DFT results

PBE gives AuSe (space group P63/mmc) a D(E) averaged from about 0.2 eV below to about 0.2 eV above E_F of 0.652 states/eV per atom.
PBE gives SiGe (space group R-3m) (on the lattice of SiSn) (remark: doubtful) a D(E) averaged from about 0.2 eV below to about 0.2 eV above E_F of 0.052 states/eV per atom.